DFT results

crystal  symmetry  theory  phonon contribution to the basal-plane electrical resistivity at room temperature [μΩ-cm]  e-ph resistivity at room temperature (I ∥ c) [μΩ-cm]  electron-phonon coupling constant λ  electronic MFP λe (T = 300 K) [nm]
Sr-Mg-Al compound SrMgAl3  I-4m2  DFT (r2SCAN)  11.57  31.16  0.238  16.57